Crystal, Symmetry, Functional, Absolute value of the nuclear quadrupole coupling constant of oxygen [MHz], Highest ν_NQR(O) [MHz]
rhombohedral Na₂HfTeO₆, "R3̄, No. 148", r²SCAN, 6.91, 2.07